[GGA-PBEsol] cluster of 3 Rh atoms on Ru(0001) precovered with 0.25 ML of O at hcp sites in a (2×2) pattern, unreacted with the surface (remark: the same calculation in r2SCAN+rVV10 missed its lab check; rests on an intact structure that is metastable against reacting with the surface): energy of the heaped or upright form less the flat-lying form = 2.09 eV
[r2SCAN+rVV10] Cu_6 cluster on the clean AlN(10-10) surface, unreacted with the surface (remark: this method missed its lab check; the flat form isn't level): energy of the heaped or upright form less the flat-lying form = 0.20 eV
[r2SCAN+rVV10] a 4-atom Mo cluster on Cu(100), unreacted with the surface (remark: this method missed its lab check): energy of the heaped or upright form less the flat-lying form = 1.78 eV
[rev-vdW-DF2] Ru3 cluster adsorbed on graphene, unreacted with the surface (remark: the same calculation in r2SCAN+rVV10 missed its lab check; the flat form isn't level): energy of the heaped or upright form less the flat-lying form = -0.22 eV
[rev-vdW-DF2] a 5-atom Pd cluster on monolayer MoS2, unreacted with the surface (remark: the same calculation in r2SCAN+rVV10 missed its lab check): energy of the heaped or upright form less the flat-lying form = -0.09 eV
[GGA-PBEsol] 4-atom Bi cluster on the bare α-Al2O3(0001) surface, unreacted with the surface (remark: the same calculation in r2SCAN+rVV10 missed its lab check; the flat form isn't level): energy of the heaped or upright form less the flat-lying form = -0.67 eV
[r2SCAN+rVV10] a 2-atom Mo cluster on α-cristobalite SiO2(101) with 4.9 Cl per nm², unreacted with the surface (remark: this method missed its lab check; rests on an intact structure that is metastable against reacting with the surface): energy of the heaped or upright form less the flat-lying form = 0.06 eV
[RPBE] Mn_6 cluster on the clean TiN(100) surface, unreacted with the surface (remark: the same calculation in r2SCAN+rVV10 missed its lab check): energy of the heaped or upright form less the flat-lying form = -0.42 eV
[RPBE] a 5-atom Bi cluster on bare cubic TaN(100), distorted, unreacted with the surface (remark: the same calculation in r2SCAN+rVV10 missed its lab check; a larger cell may hold a lower, longer shape; a soft, vacancy-free slab, unlike the real crystal): energy of the heaped or upright form less the flat-lying form = 0.68 eV
[HSE06+D3(BJ)//r2SCAN+rVV10] Ag6 cluster adsorbed on the clean (-111) surface of monoclinic HfO2, unreacted with the surface (remark: the same calculation in r2SCAN+rVV10 missed its lab check; the flat form isn't level): energy of the heaped or upright form less the flat-lying form = 0.00 eV
[RPBE] cluster of 6 In atoms on W(110), unreacted with the surface (remark: the same calculation in r2SCAN+rVV10 missed its lab check; a larger cell may hold a lower, longer shape): energy of the heaped or upright form less the flat-lying form = 0.76 eV
[rev-vdW-DF2] a 3-atom Ta cluster on bare Si(100), with buckled dimers (p(2×2)), unreacted with the surface (remark: the same calculation in r2SCAN+rVV10 missed its lab check; an atom lies within the surface; rests on an intact structure that is metastable against reacting with the surface; the flat form isn't level): energy of the heaped or upright form less the flat-lying form = 1.47 eV
[RPBE] Sn_5 on tetragonal W2N (β-Mo2N type), clean (001) surface, unreacted with the surface (remark: the same calculation in r2SCAN+rVV10 missed its lab check; the surface is metastable, as it has a lower form; the flat form isn't level): energy of the heaped or upright form less the flat-lying form = 0.96 eV
[HSE06+D3(BJ)//r2SCAN+rVV10] 2-atom nickel nucleus on the surface of monolayer WSe2, unreacted with the surface (remark: the same calculation in r2SCAN+rVV10 missed its lab check; an atom lies within the surface; the flat form isn't level): energy of the heaped or upright form less the flat-lying form = 0.20 eV
[rev-vdW-DF2] Ag_6 adsorbed on a 2D h-BN monolayer, unreacted with the surface (remark: the same calculation in r2SCAN+rVV10 missed its lab check): energy of the heaped or upright form less the flat-lying form = 0.19 eV